Computed values

| formula | system | functional | remark | result |
|---|---|---|---|---|
| amorphous In-Ga-Zn oxide (In:Ga:Zn = 5:1:6) | Zn atom (bonded to 4 O at 1.94 to 1.99 Å) (the higher in coupling of 2 such), defect-free, quenched sample 7 | r²SCAN with semicore states | such values missed their lab check; a learned potential made the glass | zinc-67 quadrupolar coupling C_Q 21.5 MHz |
| amorphous In-Ga-Zn oxide (In:Ga:Zn = 4:1:1) | Zn atom (bonded to 5 O at 2.00 to 2.13 Å), defect-free, quenched sample 7 | LAK on r²SCAN geometries | such values missed their lab check; a learned potential made the glass | zinc-67 quadrupolar coupling C_Q -11.2 MHz |
| amorphous oxide of Ga and Zn in the atomic ratio 1:5 | Zn atom (bonded to 3 O and 1 H; to 3 O without the defect; 1.73 Å from the defect) at an O vacancy holding one H (charge -1; as H on metal; the missing O was bonded to 4 Zn; nearest metals Zn at 1.6 Å, Zn at 1.7 Å, Zn at 1.7 Å, Zn at 2.2 Å and Zn at 3.5 Å) | r²SCAN | such values missed their lab check; a learned potential made the glass; metals trap two of the electrons, and in HSE06 such forms are almost never as stable as charge +1 | zinc-67 quadrupolar coupling C_Q -17.5 MHz; EFG asymmetry parameter η 0.89 |
| amorphous In-Ga-Zn oxide (In:Ga:Zn = 2:1:2) | Zn atom (bonded to 4 O; 2.40 Å from the defect) at interstitial H (charge -1; as a hydroxyl; nearest metals Zn at 2.3 Å, Zn at 2.4 Å, In at 2.4 Å, Zn at 2.5 Å and Ga at 3.3 Å) | r²SCAN | such values missed their lab check; a learned potential made the glass; it may ionize in a larger cell; metals trap two of the electrons, and in HSE06 such forms are almost never as stable as charge +1 | zinc-67 quadrupolar coupling C_Q -16.8 MHz; EFG asymmetry parameter η 0.13 |
| amorphous oxide of In and Zn in the atomic ratio 1:1 | Zn atom (bonded to 4 O; 3.77 Å from the defect) at an O vacancy (charge 0; the missing O was bonded to 3 In; nearest metals In at 2.0 Å, In at 2.3 Å, In at 2.6 Å, Zn at 3.2 Å and Zn at 3.3 Å) | LAK on r²SCAN geometries | such values missed their lab check; a learned potential made the glass; it may ionize in a larger cell | zinc-67 quadrupolar coupling C_Q 21.1 MHz |
| amorphous oxide of Ga and Zn in the atomic ratio 2:1 | Zn atom (bonded to 4 O; 3.98 Å from the defect) at an O vacancy (charge 0; the missing O was bonded to 3 Ga; nearest metals Ga at 1.3 Å, Ga at 1.8 Å, Ga at 2.9 Å, Zn at 3.4 Å and Ga at 3.5 Å) | r²SCAN | such values missed their lab check; a learned potential made the glass; includes a lasting rearrangement of the glass; the sign means little, as η is near 1 | zinc-67 quadrupolar coupling C_Q 23.9 MHz; EFG asymmetry parameter η 1 |
| a-InGaZnO (In:Ga:Zn = 1:1:4) | Zn atom (bonded to 4 O; 2.87 Å from the defect) at interstitial H (charge -1; as a hydroxyl; nearest metals Zn at 2.3 Å, Zn at 2.5 Å, Zn at 2.5 Å, Zn at 2.6 Å and Zn at 2.9 Å) | r²SCAN | such values missed their lab check; a learned potential made the glass; metals trap two of the electrons, and in HSE06 such forms are almost never as stable as charge +1; includes a lasting rearrangement of the glass | zinc-67 quadrupolar coupling C_Q 18.2 MHz; EFG asymmetry parameter η 0.33 |
| amorphous In-Zn oxide (In:Zn = 1:3) | Zn atom (bonded to 4 O; 2.95 Å from the defect) at interstitial H (charge -1; as a hydroxyl; nearest metals Zn at 2.5 Å, In at 2.5 Å, Zn at 2.6 Å, In at 2.7 Å and Zn at 2.7 Å) | LAK on r²SCAN geometries | such values missed their lab check; a learned potential made the glass; it may ionize in a larger cell; metals trap two of the electrons, and in HSE06 such forms are almost never as stable as charge +1 | zinc-67 quadrupolar coupling C_Q 28.0 MHz |
| a-InGaZnO (In:Ga:Zn = 5:1:3) | Zn atom (bonded to 4 O; 3.68 Å from the defect) at an O vacancy holding one H (charge -1; as H on metal; the missing O was bonded to 2 In, 1 Ga and 1 Zn; nearest metals Ga at 1.8 Å, In at 2.1 Å, In at 2.2 Å, Zn at 2.2 Å and In at 3.5 Å) | r²SCAN | such values missed their lab check; a learned potential made the glass; it may ionize in a larger cell; metals trap two of the electrons, and in HSE06 such forms are almost never as stable as charge +1 | zinc-67 quadrupolar coupling C_Q 16.7 MHz; EFG asymmetry parameter η 0.65 |
| a-InGaZnO (In:Ga:Zn = 2:1:3) | Zn atom (bonded to 4 O; 3.09 Å from the defect) at an O vacancy (charge +2; the missing O was bonded to 2 In and 2 Zn; nearest metals In at 2.3 Å, In at 2.6 Å, Zn at 2.7 Å, Zn at 3.0 Å and Zn at 3.1 Å) | LAK on r²SCAN geometries | such values missed their lab check; a learned potential made the glass | zinc-67 quadrupolar coupling C_Q 17.0 MHz |
| amorphous oxide of Ga and Zn in the atomic ratio 1:1 | Zn atom (with a share of the trapped electrons; neighbours O at 2.03, 2.08 and 2.09 Å; nearest metal Ga at 2.50 Å; 1.66 Å from the defect) at an O vacancy holding one H (charge -1; as H on metal; the missing O was bonded to 2 Ga and 1 Zn; nearest metals Zn at 1.7 Å, Ga at 1.7 Å, Ga at 2.1 Å, Zn at 3.4 Å and Ga at 3.5 Å) | LAK on r²SCAN geometries | such values missed their lab check; a learned potential made the glass; metals trap two of the electrons | zinc-67 quadrupolar coupling C_Q -17.8 MHz; EFG asymmetry parameter η 0.40 |
| a-InGaZnO (In:Ga:Zn = 1:1:2) | Zn atom (bonded to 4 O; 2.66 Å from the defect) at interstitial H (charge -1; as a hydroxyl; nearest metals Zn at 2.2 Å, In at 2.4 Å, Zn at 2.4 Å, Zn at 2.7 Å and Zn at 3.0 Å) | HSE06 on r²SCAN geometries | such values missed their lab check; a learned potential made the glass; it may ionize in a larger cell; metals trap two of the electrons, and in HSE06 such forms are almost never as stable as charge +1 | zinc-67 quadrupolar coupling C_Q 23.4 MHz |